DFT results

Compound; Space group; Method; Remark; Energy of formation [eV/atom]
tetragonal Na2CdI4 (sodium cadmium iodide); I-42m, tetragonal; PBEsol; -; -1.08
rhombohedral FrRuF6 (francium ruthenium fluoride); R-3, rhombohedral; r2SCAN; doubtful: two programs disagree under PBEsol; -2.39
rhombohedral HgCd3S2Te2; R3m, rhombohedral; r2SCAN; -; -0.54
CuIn2; R-3m; LDA; doubtful: it includes the strain energy of another functional's geometry; 0.21